Hf3SnO8 (P2, #3) was studied in r2SCAN, where its shear modulus equals 82 GPa and its Young's modulus equals 216 GPa. Experiment gives SnTe (Fm-3m) a shear modulus of 19.7 GPa (ultrasonic pulse echo) and a Young's modulus of 51.2 GPa (ultrasonic pulse echo). Within r2SCAN, rock-salt SnTe (Fm-3m, #225) is found to have a shear modulus of 31 GPa and a Young's modulus of 75 GPa. Mn2GaB2 (Cmmm, #65) was studied in r2SCAN, where its shear modulus equals 105 GPa and its Young's modulus equals 251 GPa. AgPd2Se3 (P-3m1, #164) was studied in r2SCAN, where its shear modulus equals 19 GPa and its Young's modulus equals 52 GPa. ordered Mg0.5Hg0.5Te (R3m, #160) was studied in r2SCAN, where its shear modulus equals 14 GPa and its Young's modulus equals 36 GPa. Within r2SCAN+rVV10, Cs2TeO3 (P321, #150) is found to have a shear modulus of 8 GPa and a Young's modulus of 22 GPa. Cu5VO6(AsO4) (P21/c, #14) was studied in r2SCAN+U, where its shear modulus equals 39 GPa and its Young's modulus equals 95 GPa. Within PBEsol, InAl2N3 (Cmc21, #36) is found to have a shear modulus of 95 GPa and a Young's modulus of 242 GPa.